Simulation summary

* B2 potassium iodide: G0W0 from r2SCAN (with r2SCAN's spin-orbit coupling added) calculated Eg^dir (G0W0+SOC) 5.85 eV, calculated difference between the direct and fundamental band gaps (G0W0+SOC) 0.16 eV
* ThTe2Br2 in C2/m: r2SCAN+D4 calculated EP at the smallest direct gap 0.04 eV